Relaxed structures from a DFT study of Al(C2H5)Br adsorbed on Al-terminated D023-ZrAl3(110)

They can include metastable forms and reference structures, such as a clean host or a free molecule. Learned potentials proposed many of the starting structures, and made any amorphous part.

A slab (Al67BrC2H5Zr18), relaxed in rev-vdW-DF2 with the first 48 atoms held:
93
Lattice="12.1265 0 0 -0.2084 12.1247 0 0 0 27.5" pbc="T T F"
Al 6.063 0 6
Al 0.993 1.01 6
Al 8.05 2.021 6
Al 2.979 3.031 6
Al 10.036 4.042 6
Al 4.966 5.052 6
Al -0.104 6.062 6
Al 6.952 7.073 6
Al 1.882 8.083 6
Al 8.938 9.094 6
Al 3.869 10.104 6
Al 10.925 11.114 6
Al 3.529 0.505 7.417
Zr 10.662 1.439 7.417
Zr 5.437 2.602 7.417
Al 0.444 3.537 7.417
Al 7.502 4.546 7.417
Zr 2.508 5.481 7.417
Zr 9.41 6.644 7.417
Al 4.416 7.579 7.417
Al 11.474 8.588 7.417
Zr 6.481 9.523 7.417
Zr 1.256 10.685 7.417
Al 8.389 11.62 7.417
Al 6.063 0 8.834
Al 0.993 1.01 8.834
Al 8.05 2.021 8.834
Al 2.979 3.031 8.834
Al 10.036 4.042 8.834
Al 4.966 5.052 8.834
Al -0.104 6.062 8.834
Al 6.952 7.073 8.834
Al 1.882 8.083 8.834
Al 8.938 9.094 8.834
Al 3.869 10.104 8.834
Al 10.925 11.114 8.834
Zr 3.451 0.581 10.25
Al 10.584 1.516 10.25
Al 5.515 2.525 10.25
Zr 0.522 3.46 10.25
Zr 7.423 4.623 10.25
Al 2.43 5.558 10.25
Al 9.488 6.567 10.25
Zr 4.495 7.502 10.25
Zr 11.396 8.665 10.25
Al 6.403 9.599 10.25
Al 1.334 10.608 10.25
Zr 8.467 11.543 10.25
Al 8.052 2.022 11.586
Al 10.033 4.043 11.589
Al 12.018 6.074 11.585
Al 1.895 8.086 11.56
Al 3.863 10.098 11.597
Al 5.855 12.118 11.588
Al 1 1.018 11.704
Al 2.981 3.031 11.688
Al 4.986 5.07 11.722
Al 6.937 7.06 11.727
Al 8.944 9.106 11.719
Al 10.901 11.093 11.741
Zr 5.456 2.593 13.044
Zr 2.497 5.494 13.048
Zr 10.661 1.441 13.063
Zr 9.411 6.632 13.052
Zr 6.465 9.53 13.061
Zr 1.263 10.668 13.064
Al 3.444 0.594 13.364
Al 0.518 3.466 13.436
Al 7.44 4.607 13.411
Al 4.47 7.526 13.427
Al 11.393 8.637 13.351
Al 8.425 11.567 13.375
Al 6.055 0.006 14.245
Al 8.059 2.021 14.243
Al 10.038 4.035 14.243
Al 12.009 6.047 14.236
Al 1.865 8.035 14.191
Al 3.879 10.131 14.249
Al 3.011 3.054 14.475
Al 4.984 5.063 14.546
Al 8.95 9.111 14.547
Al 0.953 1.02 14.621
Al 6.94 7.061 14.552
Al 10.855 11.134 14.563
Al 1.197 10.477 15.853
Br 1.529 0.641 17.068
H 0.828 8.3 17.162
H 3.363 8.625 17.228
C 1.27 9.276 17.433
C 2.695 9.083 17.979
H 0.615 9.702 18.213
H 3.149 10.041 18.275
H 2.709 8.427 18.864

A slab (Al67BrC2H5Zr18), relaxed in rev-vdW-DF2 with the first 48 atoms held:
93
Lattice="12.1265 0 0 -0.2084 12.1247 0 0 0 27.5" pbc="T T F"
Al 6.063 0 6
Al 0.993 1.01 6
Al 8.05 2.021 6
Al 2.979 3.031 6
Al 10.036 4.042 6
Al 4.966 5.052 6
Al -0.104 6.062 6
Al 6.952 7.073 6
Al 1.882 8.083 6
Al 8.938 9.094 6
Al 3.869 10.104 6
Al 10.925 11.114 6
Al 3.529 0.505 7.417
Zr 10.662 1.439 7.417
Zr 5.437 2.602 7.417
Al 0.444 3.537 7.417
Al 7.502 4.546 7.417
Zr 2.508 5.481 7.417
Zr 9.41 6.644 7.417
Al 4.416 7.579 7.417
Al 11.474 8.588 7.417
Zr 6.481 9.523 7.417
Zr 1.256 10.685 7.417
Al 8.389 11.62 7.417
Al 6.063 0 8.834
Al 0.993 1.01 8.834
Al 8.05 2.021 8.834
Al 2.979 3.031 8.834
Al 10.036 4.042 8.834
Al 4.966 5.052 8.834
Al -0.104 6.062 8.834
Al 6.952 7.073 8.834
Al 1.882 8.083 8.834
Al 8.938 9.094 8.834
Al 3.869 10.104 8.834
Al 10.925 11.114 8.834
Zr 3.451 0.581 10.25
Al 10.584 1.516 10.25
Al 5.515 2.525 10.25
Zr 0.522 3.46 10.25
Zr 7.423 4.623 10.25
Al 2.43 5.558 10.25
Al 9.488 6.567 10.25
Zr 4.495 7.502 10.25
Zr 11.396 8.665 10.25
Al 6.403 9.599 10.25
Al 1.334 10.608 10.25
Zr 8.467 11.543 10.25
Al 8.043 2.02 11.588
Al 10.037 4.044 11.586
Al -0.103 6.059 11.589
Al 1.894 8.079 11.585
Al 3.871 10.117 11.56
Al 5.849 12.118 11.597
Al 1.011 1.031 11.721
Al 2.967 3.016 11.726
Al 4.978 5.057 11.719
Al 6.931 7.049 11.741
Al 8.946 9.101 11.704
Al 10.924 11.116 11.688
Zr 10.652 1.458 13.044
Zr 1.269 10.674 13.048
Zr 5.445 2.586 13.062
Zr 2.497 5.482 13.052
Zr 9.411 6.643 13.063
Zr 6.463 9.529 13.064
Al 3.476 0.556 13.426
Al 0.506 3.477 13.411
Al 7.449 4.581 13.374
Al 4.468 7.497 13.351
Al 11.401 8.661 13.437
Al 8.479 11.536 13.363
Al 6.091 0.011 14.25
Al 8.056 2.012 14.245
Al 10.036 4.05 14.243
Al 12.016 6.064 14.242
Al 1.867 8.069 14.236
Al 3.82 10.085 14.192
Al 1.004 1.028 14.546
Al 4.984 5.064 14.547
Al 10.947 11.147 14.475
Al 2.968 3.018 14.552
Al 6.973 7.003 14.562
Al 8.947 9.055 14.622
Al 6.271 9.454 15.855
Br 8.555 9.636 17.066
H 4.112 8.992 17.159
H 4.344 11.536 17.253
C 5.071 9.467 17.436
C 4.821 10.876 17.998
H 5.522 8.819 18.206
H 5.761 11.363 18.306
H 4.16 10.855 18.88

A slab (Al67BrC2H5Zr18), relaxed in rev-vdW-DF2 with the first 48 atoms held:
93
Lattice="12.1265 0 0 -0.2084 12.1247 0 0 0 27.5" pbc="T T F"
Al 6.063 0 6
Al 0.993 1.01 6
Al 8.05 2.021 6
Al 2.979 3.031 6
Al 10.036 4.042 6
Al 4.966 5.052 6
Al -0.104 6.062 6
Al 6.952 7.073 6
Al 1.882 8.083 6
Al 8.938 9.094 6
Al 3.869 10.104 6
Al 10.925 11.114 6
Al 3.529 0.505 7.417
Zr 10.662 1.439 7.417
Zr 5.437 2.602 7.417
Al 0.444 3.537 7.417
Al 7.502 4.546 7.417
Zr 2.508 5.481 7.417
Zr 9.41 6.644 7.417
Al 4.416 7.579 7.417
Al 11.474 8.588 7.417
Zr 6.481 9.523 7.417
Zr 1.256 10.685 7.417
Al 8.389 11.62 7.417
Al 6.063 0 8.834
Al 0.993 1.01 8.834
Al 8.05 2.021 8.834
Al 2.979 3.031 8.834
Al 10.036 4.042 8.834
Al 4.966 5.052 8.834
Al -0.104 6.062 8.834
Al 6.952 7.073 8.834
Al 1.882 8.083 8.834
Al 8.938 9.094 8.834
Al 3.869 10.104 8.834
Al 10.925 11.114 8.834
Zr 3.451 0.581 10.25
Al 10.584 1.516 10.25
Al 5.515 2.525 10.25
Zr 0.522 3.46 10.25
Zr 7.423 4.623 10.25
Al 2.43 5.558 10.25
Al 9.488 6.567 10.25
Zr 4.495 7.502 10.25
Zr 11.396 8.665 10.25
Al 6.403 9.599 10.25
Al 1.334 10.608 10.25
Zr 8.467 11.543 10.25
Al 6.061 -0.001 11.585
Al 8.05 2.02 11.585
Al 10.039 4.044 11.586
Al 12.021 6.051 11.611
Al 1.875 8.083 11.571
Al 3.868 10.107 11.585
Al 1.005 1.024 11.722
Al 2.962 3.02 11.72
Al 4.976 5.065 11.714
Al 6.942 7.064 11.71
Al 8.961 9.108 11.738
Al 10.912 11.099 11.721
Zr 2.502 5.499 13.047
Zr 1.265 10.683 13.049
Zr 10.652 1.436 13.06
Zr 5.439 2.592 13.052
Zr 9.426 6.606 13.061
Zr 6.481 9.525 13.058
Al 11.442 8.621 13.347
Al 3.461 0.574 13.422
Al 0.484 3.512 13.422
Al 7.412 4.602 13.362
Al 4.466 7.531 13.371
Al 8.455 11.552 13.413
Al 8.036 2.005 14.242
Al 10.008 3.974 14.227
Al 1.918 8.103 14.216
Al 3.873 10.115 14.238
Al 5.853 12.122 14.24
Al -0.034 6.106 14.371
Al 0.998 1.027 14.547
Al 2.958 3.037 14.545
Al 4.963 5.071 14.534
Al 6.902 7.101 14.519
Al 8.941 9.078 14.583
Al 10.916 11.07 14.556
Al 9.442 6.243 15.844
Br 11.768 6.418 16.887
H 7.453 5.328 17.185
C 8.403 5.809 17.482
H 7.52 7.788 17.851
H 8.974 5.048 18.042
C 8.129 7.031 18.373
H 9.063 7.524 18.685
H 7.586 6.755 19.291

A slab (Al67BrC2H5Zr18), relaxed in rev-vdW-DF2 with the first 48 atoms held:
93
Lattice="12.1265 0 0 -0.2084 12.1247 0 0 0 27.5" pbc="T T F"
Al 6.063 0 6
Al 0.993 1.01 6
Al 8.05 2.021 6
Al 2.979 3.031 6
Al 10.036 4.042 6
Al 4.966 5.052 6
Al -0.104 6.062 6
Al 6.952 7.073 6
Al 1.882 8.083 6
Al 8.938 9.094 6
Al 3.869 10.104 6
Al 10.925 11.114 6
Al 3.529 0.505 7.417
Zr 10.662 1.439 7.417
Zr 5.437 2.602 7.417
Al 0.444 3.537 7.417
Al 7.502 4.546 7.417
Zr 2.508 5.481 7.417
Zr 9.41 6.644 7.417
Al 4.416 7.579 7.417
Al 11.474 8.588 7.417
Zr 6.481 9.523 7.417
Zr 1.256 10.685 7.417
Al 8.389 11.62 7.417
Al 6.063 0 8.834
Al 0.993 1.01 8.834
Al 8.05 2.021 8.834
Al 2.979 3.031 8.834
Al 10.036 4.042 8.834
Al 4.966 5.052 8.834
Al -0.104 6.062 8.834
Al 6.952 7.073 8.834
Al 1.882 8.083 8.834
Al 8.938 9.094 8.834
Al 3.869 10.104 8.834
Al 10.925 11.114 8.834
Zr 3.451 0.581 10.25
Al 10.584 1.516 10.25
Al 5.515 2.525 10.25
Zr 0.522 3.46 10.25
Zr 7.423 4.623 10.25
Al 2.43 5.558 10.25
Al 9.488 6.567 10.25
Zr 4.495 7.502 10.25
Zr 11.396 8.665 10.25
Al 6.403 9.599 10.25
Al 1.334 10.608 10.25
Zr 8.467 11.543 10.25
Al 6.06 0.001 11.589
Al 8.045 2.031 11.587
Al 10.049 4.044 11.558
Al 12.016 6.058 11.602
Al 1.882 8.077 11.587
Al 3.871 10.105 11.586
Al 1.013 1.029 11.721
Al 2.965 3.018 11.726
Al 4.971 5.064 11.719
Al 6.93 7.052 11.736
Al 8.945 9.102 11.704
Al 10.926 11.114 11.687
Zr 10.651 1.451 13.046
Zr 1.274 10.676 13.044
Zr 5.439 2.59 13.051
Zr 2.492 5.489 13.061
Zr 9.417 6.627 13.067
Zr 6.479 9.524 13.062
Al 3.468 0.564 13.409
Al 0.497 3.483 13.428
Al 7.42 4.596 13.361
Al 4.453 7.526 13.38
Al 11.39 8.677 13.362
Al 8.462 11.549 13.432
Al 8.036 2.005 14.239
Al 10.019 3.988 14.189
Al 1.873 8.089 14.245
Al 3.877 10.104 14.243
Al 5.856 12.118 14.243
Al -0.09 6.086 14.259
Al 1.011 1.02 14.544
Al 4.975 5.07 14.542
Al 10.955 11.136 14.473
Al 2.968 3.018 14.551
Al 6.891 7.091 14.551
Al 8.895 9.104 14.619
Al 9.427 6.456 15.85
H 9.67 4.243 17.13
Br 9.437 8.742 17.073
H 7.208 4.798 17.411
C 9.353 5.259 17.433
C 7.97 5.196 18.101
H 10.116 5.608 18.151
H 7.629 6.192 18.422
H 7.975 4.548 18.992

A slab (Al67BrC2H5Zr18), relaxed in rev-vdW-DF2 with the first 48 atoms held:
93
Lattice="12.1265 0 0 -0.2084 12.1247 0 0 0 27.5" pbc="T T F"
Al 6.063 0 6
Al 0.993 1.01 6
Al 8.05 2.021 6
Al 2.979 3.031 6
Al 10.036 4.042 6
Al 4.966 5.052 6
Al -0.104 6.062 6
Al 6.952 7.073 6
Al 1.882 8.083 6
Al 8.938 9.094 6
Al 3.869 10.104 6
Al 10.925 11.114 6
Al 3.529 0.505 7.417
Zr 10.662 1.439 7.417
Zr 5.437 2.602 7.417
Al 0.444 3.537 7.417
Al 7.502 4.546 7.417
Zr 2.508 5.481 7.417
Zr 9.41 6.644 7.417
Al 4.416 7.579 7.417
Al 11.474 8.588 7.417
Zr 6.481 9.523 7.417
Zr 1.256 10.685 7.417
Al 8.389 11.62 7.417
Al 6.063 0 8.834
Al 0.993 1.01 8.834
Al 8.05 2.021 8.834
Al 2.979 3.031 8.834
Al 10.036 4.042 8.834
Al 4.966 5.052 8.834
Al -0.104 6.062 8.834
Al 6.952 7.073 8.834
Al 1.882 8.083 8.834
Al 8.938 9.094 8.834
Al 3.869 10.104 8.834
Al 10.925 11.114 8.834
Zr 3.451 0.581 10.25
Al 10.584 1.516 10.25
Al 5.515 2.525 10.25
Zr 0.522 3.46 10.25
Zr 7.423 4.623 10.25
Al 2.43 5.558 10.25
Al 9.488 6.567 10.25
Zr 4.495 7.502 10.25
Zr 11.396 8.665 10.25
Al 6.403 9.599 10.25
Al 1.334 10.608 10.25
Zr 8.467 11.543 10.25
Al 6.055 0.001 11.572
Al 8.048 2.024 11.585
Al 10.034 4.041 11.585
Al -0.103 6.061 11.584
Al 1.885 8.085 11.585
Al 3.867 10.092 11.608
Al 1.019 1.027 11.745
Al 2.967 3.018 11.721
Al 4.977 5.066 11.724
Al 6.936 7.061 11.72
Al 8.95 9.108 11.715
Al 10.916 11.107 11.707
Zr 6.476 9.54 13.044
Zr 10.662 1.441 13.058
Zr 5.446 2.601 13.05
Zr 2.498 5.482 13.061
Zr 9.413 6.633 13.052
Zr 1.273 10.651 13.067
Al 3.501 0.538 13.344
Al 0.511 3.471 13.407
Al 7.433 4.617 13.423
Al 4.457 7.554 13.419
Al 11.384 8.645 13.372
Al 8.436 11.572 13.369
Al 6.1 0.018 14.217
Al 8.054 2.032 14.239
Al 10.035 4.039 14.241
Al 12.012 6.049 14.238
Al 1.851 8.035 14.228
Al 3.942 10.138 14.363
Al 4.97 5.07 14.549
Al 6.931 7.079 14.546
Al 8.932 9.11 14.537
Al 10.867 11.142 14.513
Al 0.996 1.005 14.591
Al 2.969 2.99 14.556
Al 1.326 10.429 15.86
H 11.59 8.096 16.935
Br 3.657 10.359 16.89
H 11.39 10.579 17.409
C 0.242 10.071 17.49
C 0.024 8.572 17.757
H 0.979 8.033 17.858
H 0.757 10.545 18.343
H 11.577 8.399 18.683
